Calculated properties

According to r2SCAN, Dy3CeNa4S8 (space group R-3m) has an energy above hull of 6 meV/atom, a density of 4.38 g/cm³ and a net moment without the 4f moments of Dy of 1 μB per formula unit.
At the r2SCAN level, MnAu14Ge (space group Amm2) shows a calculated band gap with spin-orbit coupling of 0.00 eV.
At the r²SCAN+rVV10 level, TbPm2Tl3Te6 (space group C2/m) shows an electron density of states mass of 2.3 m_e, an effective density of conduction states at 300 K of 8.9e+19 per cm³, a distance to the next conduction band of 0.13 eV, a hole mass of 0.22 m_e, a hole density of states mass of 0.21 m_e and an effective density of valence states at 300 K of 2.5e+18 per cm³.
At the r²SCAN+U level, Cu2SrRaO4 (space group P4/mmm) shows an electrons per atom (filled shells, Cu 3d) of 9.3, a band centre from the valence band top (filled shells, Cu 3d) of -4.09 eV, an electrons per atom (filled shells, O 2p) of 5.3 and a band centre from the valence band top (filled shells, O 2p) of -2.09 eV.
At the r2SCAN level, AgLi2PO4 (space group I-42m) shows a volume of 10.8 Å³ per atom.
According to r2SCAN, MoWErNaO8 (space group I-4) has a field gradient Vzz (Na) of -0.31 ×10²¹ V/m², a field gradient's asymmetry (Na) of 0.00, a quadrupole coupling size (Na) of 0.768 MHz, a highest NQR line (Na) of 0.384 MHz, a field gradient Vzz (W) of 5.20 ×10²¹ V/m² and a field gradient's asymmetry (W) of 0.00.
At the r²SCAN+rVV10 shifted to the HSE06 gap level, C15H13FN2S (space group P-1) shows a refractive index at 589 nm (at 46° from c) of 1.60, a refractive index at 589 nm (at 27° from b) of 1.97 and a refractive index at 589 nm (at 35° from a) of 2.19.
At the r2SCAN level, Ba2TbReO6 (space group Fm-3m) shows a wavelength (dip in reflectance) of 690 nm and a reflectance (dip in reflectance) of 2 %.
According to r²SCAN+U+rVV10, Cu2Rb2Cl5 (space group Ima2) has an electrons per atom (filled shells, Rb 4p) of 6.0, a band centre from the Fermi level (filled shells, Rb 4p) of -9.82 eV, an electrons per atom (filled shells, Cu 3d) of 9.6, a band centre from the Fermi level (filled shells, Cu 3d) of -2.85 eV, an electrons per atom (filled shells, Cl 3p) of 5.6 and a band centre from the Fermi level (filled shells, Cl 3p) of -2.94 eV.
At the r2SCAN level, Ru18Mn2Ti9B8 (space group P4/mbm) shows a calculated band gap of 0.00 eV.
At the r²SCAN+rVV10 level, InCdSrCl5 (space group C2/c) shows an energy above hull of 102 meV/atom, a cohesive energy of 3.35 eV/atom and a density of 3.24 g/cm³.
At the r2SCAN level, Sn4Ba (space group I4/mmm) shows a formation energy of -0.33 eV per atom.